Task: estimate the DFT-HSE06 result for the (010) surface plane of triclinic sodium orthostannate [#2] (outermost layer O, subsurface O and 2 Na, from the bulk band edges).
Answer: ionization potential 7.3 eV